Computed values

PBE0-D3(BJ) on r²SCAN+rVV10 geometries predicts that the reaction Al-N + H2S → Al-SH + H-N of one molecule with one Al-N bond in amorphous AlN network (minimum from a search over such bonds) (remark: barely checked against measurements; a learned potential made the glass; probably about 0.2 eV too low, to judge by coupled cluster on molecules; the search is unsure in glasses with a metal; the molecule may have easier ways to react; the attacked bond doesn't fully break) has an energy of the activated complex relative to the free gas and the bare glass of 1.39 eV.

HSE06 + one-dimensional multiphonon theory predicts that Se replacing O in beta-gallium(III) oxide (C2/m, #12) (O site, CN = 4 (Ga), d_avg = 2.01 Å, M = 0 μB (q = +6), 1 μB (q = +5)) (remark: it has rearranged away from the named sites; one charge is never the lowest (negative U); an unsure charge correction; from an extrapolated curve; other routes probably dominate; such values missed their lab check badly, and real capture can be far faster) has a σ_n (direct multiphonon, 300 K, q = +6) of 6.2e-16 cm², a σ_n (direct multiphonon, 150 K, q = +6) of 7.8e-16 cm², a σ_n (direct multiphonon, 450 K, q = +6) of 6.9e-16 cm², an electron capture coefficient C_n at room temperature by direct multiphonon capture, initial charge state +6 of 1.4e-08 cm³/s and a thermal activation energy of σ_n near 300 K, electron capture at q = +6 of 0.00 eV.

PBEsol gives the band of the O-H stretch of hydrogen-bonded OH bonded to Si (one mode per cell) at the reacting site before the step O-H* + O-HfBr3* → (O)2HfBr2* + HBr (earlier: HfBr4 binds at O-H and loses Br as HBr) on a-SiO2 surface at a coverage of 4.1 OH/nm² (cell area 1.5 nm²) (remark: one small patch, and a learned potential made the glass) a mean bond length ⟨r⟩ of the stretching bonds of 0.993 angstrom.

r²SCAN+rVV10 predicts that Nb_n (n = 4) on bare rutile-phase TiO2(110) (lowest-energy isomer identified, without surface reaction) (remark: this method missed its lab check; rests on an intact structure that is metastable against reacting with the surface; depends on the slab's thickness) has an E_b/n relative to isolated adatoms (positive = attractive) of 0.84 eV, a binding energy of one atom to the rest of the adsorbed cluster, relative to an isolated adatom (positive if bound) of 2.17 eV, an E/atom above the bulk metal of 1.19 eV, an E_b = (E_slab + n E_atom − E_cluster/slab)/n of 5.57 eV and a splitting energy into 2-atom + 2-atom adsorbed clusters of 1.91 eV.